Q: What does r2SCAN+rVV10 give for tetragonal HgSiTe2 [I4/mcm]?
A: The shear modulus is 9 GPa and the Young's modulus is 21 GPa.

Task: estimate the r2SCAN+U+rVV10 result for rhombohedral MgNi4O8 [R-3m].
Answer: shear modulus 75 GPa and Young's modulus 188 GPa